BaSr₃Cl₄Br₄ [I4mm]
functional: TPSS
remark: doubtful: it includes the strain energy of another functional's geometry
energy of mixing from SrClBr and BaClBr in the P4/nmm structure: 4.317 meV/atom